DFT results

The (010) surface of Cu2HgIn2S5 (Cm) (5.9 Å film) was studied in HISS, where its ionization potential equals 5.41 eV.

Within r2SCAN+SOC, the Ag2 Al1 Y4 Zn1(10-10) surface (#166) (7.3 Å thin film) (remark: doubtful: it includes the strain energy of another functional's geometry) is found to have a surface energy of 1.26 J/m2.

Within HSE, Ba2InPbP (P21/m) is found to have a computed band gap of 0.22 eV.

A neutral Sr-on-Pt antisite in SrPt2Cd4 (P42/mnm) (28-atom cell, from the pure elements) was studied in MS-PBEl (remark: doubtful: it includes the strain energy of another functional's geometry), where its formation energy equals 2.16 eV.